DFT results

r2SCAN gives Pu2Li3Cl8 in P-1 a net magnetization of 0.8 Bohr magnetons per atom.

r2SCAN gives Ni8Mg3Y in R3m a net magnetization of 0.0 Bohr magnetons per atom.

r2SCAN+U+rVV10 gives (NH4)3KCu2Cl8·4H2O in P-4 a net magnetization of 0.1 Bohr magnetons per atom.

r2SCAN gives Zn4Sc5La in P4/mmm a net magnetization of 0.0 Bohr magnetons per atom.

r2SCAN+U predicts that Ga3UI7 in Cm has a net magnetization of 0.2 Bohr magnetons per atom.

r2SCAN gives VCrNa2N4 in I-4 a net magnetization of 0.1 Bohr magnetons per atom.

r2SCAN gives Ru6V5As in Immm a net magnetization of 0.0 Bohr magnetons per atom.

r2SCAN gives PtUGe in Pnma a net magnetization of 0.0 Bohr magnetons per atom.

r2SCAN+U+rVV10 predicts that Ti2RbBr8 in P-1 has a net magnetization of 0.1 Bohr magnetons per atom.

r2SCAN predicts that InPd8Mn2 in C2/m has a net magnetization of 0.0 Bohr magnetons per atom.

r2SCAN+U gives TiFeLaCaO6 in Pc a net magnetization of 0.0 Bohr magnetons per atom.

r2SCAN+rVV10 gives Cs3Tl3CuBr8 in C2/m a net magnetization of 0.0 Bohr magnetons per atom.

r2SCAN predicts that ScFe4B in P6/mmm has a net magnetization of 1.4 Bohr magnetons per atom.

r2SCAN+rVV10 predicts that C18H20CuN4O6 in P-1 has a net magnetization of 0.0 Bohr magnetons per atom.

r2SCAN+U gives beta-BaV2P4O14 a net magnetization of 0.2 Bohr magnetons per atom.

r2SCAN+U+rVV10 predicts that Mn2SnCl6 in P-31m has a net magnetization of 0.0 Bohr magnetons per atom.

r2SCAN+rVV10 predicts that OsLa7Cl12 in R-3 has a net magnetization of 0.0 Bohr magnetons per atom.

r2SCAN predicts that MnY4OS6 in P6_3mc has a net magnetization of 0.0 Bohr magnetons per atom.

r2SCAN+U predicts that VMnBaF7 in C2/c has a net magnetization of 0.7 Bohr magnetons per atom.

r2SCAN predicts that SnAl5La12 in Immm has a net magnetization of 0.0 Bohr magnetons per atom.

r2SCAN predicts that TcRb2Cl2F4 in C2/m has a net magnetization of 0.0 Bohr magnetons per atom.

r2SCAN+rVV10 predicts that TaCs2Br5Cl in I4mm has a net magnetization of 0.0 Bohr magnetons per atom.

r2SCAN gives Sc4FeCu in P4/mmm a net magnetization of 0.0 Bohr magnetons per atom.

r2SCAN+rVV10 predicts that C6H6CuN2O4 in C2/c has a net magnetization of 0.0 Bohr magnetons per atom.

r2SCAN gives AgMn4Hf5 in P4/mmm a net magnetization of 0.5 Bohr magnetons per atom.

r2SCAN predicts that In2ZrSc in P4/mmm has a net magnetization of 0.1 Bohr magnetons per atom.

r2SCAN gives RuPt4 in R-3m a net magnetization of 0.0 Bohr magnetons per atom.

r2SCAN predicts that EuLaNaF6 in P3 has a net magnetization of 0.8 Bohr magnetons per atom.

r2SCAN+U predicts that V2MgO4 in P-1 has a net magnetization of 0.0 Bohr magnetons per atom.

r2SCAN gives NbMoCr4 in F-43m a net magnetization of 0.2 Bohr magnetons per atom.

r2SCAN predicts that Y5S4 in R-3m has a net magnetization of 0.1 Bohr magnetons per atom.

r2SCAN+rVV10 gives GdK3Br6 in C2 a net magnetization of 0.7 Bohr magnetons per atom.